Relaxed structures from a DFT study of the aqueous cleavage of the Si-O bond of Si(OSiH3)(OH)F-OSiH3 (a cluster model of SiO2) by two HF; 3 further explicit waters, its parts already together

They can include metastable forms and fragments. Learned potentials proposed many of the starting structures.

The reactants' complex (3 F, 15 H, 6 O and 3 Si atoms, singlet), relaxed in B3LYP-D4 in a continuum of water:
27
pbc="F F F"
O 1.356 1.282 0.435
Si 0.046 1.079 1.362
F -0.104 2.347 2.34
O 0.207 -0.215 2.281
Si 0.587 -1.73 2.807
O -1.317 1.004 0.483
Si -2.448 1.985 -0.261
F 0.237 0.755 -3.238
F 0.85 2.434 -1.81
O 2.579 -0.986 -0.613
O 0.538 -1.436 -2.094
O -1.542 -1.677 -0.593
H 2.273 -0.187 -0.126
H -0.459 -2.67 2.345
H 0.64 -1.703 4.285
H 1.903 -2.123 2.251
H -2.579 1.533 -1.661
H -1.986 3.389 -0.197
H -3.732 1.827 0.456
H 1.363 -1.316 -1.491
H -1.574 -0.841 -0.09
H 1.235 1.774 -0.428
H 0.402 -0.546 -2.587
H 2.742 -1.66 0.067
H -0.274 -1.572 -1.486
H -1.491 -2.381 0.073
H 0.548 1.634 -2.511

The products' complex (3 F, 15 H, 6 O and 3 Si atoms, singlet), relaxed in B3LYP-D4 in a continuum of water:
27
pbc="F F F"
O -2.009 0.033 0.098
Si -1.267 1.064 -1.003
F -2.142 1.94 -2.067
O 0.396 1.166 -1.044
Si 1.57 0.507 -2.02
O 1.217 1.318 1.568
Si 0.306 2.049 2.753
F -1.338 2.346 0.105
F -1.255 -0.227 -2.138
O -0.623 -2.894 -1.825
O 1.513 -1.41 1.501
O -0.748 -2.186 0.641
H 1.472 -0.423 1.556
H 2.842 1.148 -1.618
H 1.67 -0.955 -1.814
H 1.285 0.802 -3.443
H 1.069 1.838 4.005
H 0.151 3.5 2.496
H -1.029 1.415 2.881
H -1.34 -3.491 -2.091
H -0.653 -2.585 -0.298
H -2.258 0.462 0.932
H -0.893 -2.005 -2.139
H 0.93 1.421 0.63
H 2.225 -1.605 0.871
H -1.282 -1.337 0.492
H 0.192 -1.892 0.973

An intermediate (3 F, 15 H, 6 O and 3 Si atoms, singlet), relaxed in B3LYP-D4 in a continuum of water:
27
pbc="F F F"
O -0.202 1.445 0.246
Si 0.836 0.127 0.026
F 1.939 0.805 1.168
O 1.999 0.107 -1.151
Si 3.596 0.51 -1.223
O 0.593 -1.218 0.988
Si 1.424 -1.811 2.294
F -3.78 1.183 -1.664
F -0.317 -0.491 -1.095
O -2.681 0.89 0.658
O -2.237 -1.581 1.107
O -1.812 0.705 -2.916
H 0.128 2.106 0.874
H 4.05 0.212 -2.602
H 3.8 1.953 -0.949
H 4.396 -0.292 -0.267
H 2.863 -1.958 1.979
H 0.842 -3.144 2.582
H 1.254 -0.943 3.483
H -3.182 0.998 -0.204
H -1.19 0.282 -2.273
H -1.716 1.19 0.482
H -2.607 -0.122 0.866
H -2.445 -1.869 2.01
H -1.255 -1.597 1.046
H -2.92 0.993 -2.248
H -1.376 1.52 -3.214

An intermediate (3 F, 15 H, 6 O and 3 Si atoms, singlet), relaxed in B3LYP-D4 in a continuum of water:
27
pbc="F F F"
O -1.254 -0.987 -0.546
Si 0.522 -1.493 -0.351
F 0.303 -2.332 -1.731
O 1.019 0.083 -0.515
Si 2.534 0.713 -0.818
O 0.1 -2.075 1.123
Si 0.884 -2.769 2.402
F -1.926 0.423 -2.658
F 2.112 -2.078 -0.244
O -0.626 2.159 0.455
O -1.775 2.681 -1.897
O -2.385 0.296 1.403
H -0.015 1.447 0.163
H 3.435 0.502 0.337
H 3.11 0.108 -2.04
H 2.325 2.164 -1.025
H -0.117 -2.922 3.483
H 1.418 -4.1 2.029
H 1.989 -1.899 2.869
H -0.079 2.81 0.921
H -1.818 1.096 1.302
H -1.709 -0.542 0.246
H -1.187 3.212 -2.46
H -1.503 -0.482 -1.364
H -1.854 1.425 -2.356
H -2.178 -0.06 2.282
H -1.325 2.618 -1.008

The reactants' complex (3 F, 15 H, 6 O and 3 Si atoms, singlet), relaxed in B3LYP-D4 in a continuum of water:
27
pbc="F F F"
O 0.041 -0.888 1.315
Si -1.512 -0.519 1.022
F -2.405 -1.314 2.102
O -1.791 1.033 1.31
Si -1.635 2.642 0.972
O -2.012 -1.036 -0.413
Si -2.135 -0.942 -2.057
F 3.679 0.749 0.374
F 0.006 1.161 -1.21
O 1.98 -0.221 -1.538
O 1.952 0.892 2.049
O 1.22 -2.603 -0.356
H 0.486 -1.573 0.745
H -0.22 3.054 1.115
H -2.46 3.366 1.967
H -2.134 2.934 -0.389
H -2.588 0.406 -2.464
H -0.838 -1.275 -2.684
H -3.148 -1.945 -2.463
H 2.951 0.826 1.094
H 0.827 0.586 -1.339
H 2.678 0.117 -0.937
H 1.762 -1.119 -1.195
H 1.227 0.264 1.797
H 1.55 1.776 2.033
H 0.61 -3.178 -0.846
H 1.907 -3.191 -0.004

The products' complex (3 F, 15 H, 6 O and 3 Si atoms, singlet), relaxed in B3LYP-D4 in a continuum of water:
27
pbc="F F F"
O -1.229 0.063 -1.087
Si -2.005 0.459 0.254
F -2.217 -0.831 1.175
O -1.34 1.638 1.098
Si -1.452 2.952 2.104
O 0.968 -0.837 1.392
Si 1.63 0.43 2.215
F 0.707 -3.415 -2.221
F -3.503 0.869 -0.139
O -1.465 -2.37 -2.284
O 2.212 -1.574 -0.914
O 1.136 0.798 -1.691
H -0.289 0.398 -1.327
H -0.134 3.619 2.111
H -2.495 3.863 1.582
H -1.809 2.489 3.463
H 1.856 1.604 1.336
H 0.677 0.785 3.292
H 2.932 0.054 2.827
H -1.774 -2.232 -3.193
H 1.426 -1.146 0.571
H -1.408 -1.468 -1.877
H -0.217 -2.972 -2.267
H 3.152 -1.808 -0.88
H 1.76 -2.304 -1.393
H 1.653 -0.024 -1.504
H 1.229 0.958 -2.643

An intermediate (3 F, 15 H, 6 O and 3 Si atoms, singlet), relaxed in B3LYP-D4 in a continuum of water:
27
pbc="F F F"
O 1.451 -0.912 0.788
Si 0.976 0.502 1.517
F 2.041 1.732 1.511
O -0.576 0.79 1.982
Si -1.505 0.669 3.344
O 0.424 1.08 -0.17
Si -1.17 1.469 -0.601
F 1.473 0.011 3.048
F 1.603 -0.846 -3.339
O 2.205 1.299 -1.909
O 0.732 -2.09 -1.531
O -1.941 -2.376 -1.71
H 2.04 0.561 -2.549
H -1.525 -0.729 3.834
H -2.873 1.085 2.96
H -0.986 1.564 4.404
H -1.627 2.669 0.125
H -2.058 0.315 -0.37
H -1.074 1.757 -2.05
H 2.12 2.121 -2.417
H -2.221 -3.277 -1.483
H 1.862 -1.56 1.381
H -0.259 -2.17 -1.566
H 0.959 -1.631 -0.68
H 1.184 -1.42 -2.518
H -2.429 -1.804 -1.096
H 1.172 1.189 -0.906
